Calculated properties

Crystal	Space group	System	Method	Result
Sr2Pd4P3Sb	P-4m2	Sn substituting for Sb, 1 in 4	DFT-HSE06	electronic density of states near the Fermi level (within about 0.4 eV) 0.403 states/eV per atom
monoclinic Ta2MoGe2Si4	#5	-	r2SCAN-L	electronic density of states near the Fermi level (within about 0.4 eV) 0.311 states/eV per atom
tetragonal Ti8Sn	#139	-	DFT-HSE06	electronic density of states near the Fermi level (within about 0.4 eV) 0.782 states/eV per atom
tetragonal MgLaCuGa2	#119	magnesium-site lead (Pb_Mg), 1 in 5	r2SCAN-L	electronic density of states near the Fermi level (within about 0.4 eV) 0.416 states/eV per atom
Ti3WAl2	P4/mmm	neutral Ti-on-W antisite, 24-atom cell	r2SCAN+D3(BJ)-ATM	electronic density of states near the Fermi level (within about 0.4 eV) 0.736 states/eV per atom
cubic VPd12	#204	palladium-site zinc (Zn_Pd), 1 in 24	WC	electronic density of states near the Fermi level (within about 0.4 eV) 1.134 states/eV per atom
hexagonal Ta2MoN3	#187	neutral nitrogen-site vacancy (V_N) (next to 6 Ta), 24-atom cell	revTPSS	electronic density of states near the Fermi level (within about 0.4 eV) 0.375 states/eV per atom
YPd3Ga4	P4/mmm	-	DFT-HSE06	electronic density of states near the Fermi level (within about 0.4 eV) 0.400 states/eV per atom
ordered PtS0.5Se1.5	-	selenium-site antimony (Sb_Se) (site 5 of 6) in a sheet, 5.56% Sb	DFT-PBEsol	electronic density of states near the Fermi level (within about 0.4 eV) 0.385 states/eV per atom
orthorhombic Si3C4	#44	carbon-site boron (B_C) (site 6 of 8), 12.5% B	DFT-PBEsol	electronic density of states near the Fermi level (within about 0.4 eV) 0.063 states/eV per atom
orthorhombic TaAuZn2	#65	-	DFT-r2SCAN	electronic density of states near the Fermi level (within about 0.4 eV) 0.347 states/eV per atom; modulus of rigidity (Hill average) 53.22 GPa; VRH Young's modulus 143.1 GPa; ν (Hill average) 0.344; speed of sound (longitudinal, polycrystalline) 4.083 km/s; vt (polycrystal) 1.989 km/s
hexagonal Ti4InN2S	#187	neutral titanium-site vacancy (V_Ti) (site 2 of 2), 32-atom cell	MS-PBEl	electronic density of states near the Fermi level (within about 0.4 eV) 0.459 states/eV per atom